DFT results

At the DFT-r2SCAN level, LaY3(BO3)4 [R32] (remark: has imaginary modes) shows a lowest phonon frequency ω_min (imaginary shown as negative) of -61 cm⁻¹, an upper limit of the phonon spectrum of 1392 cm⁻¹ and a highest longitudinal-optic mode frequency at the Brillouin zone centre of 1392 cm⁻¹.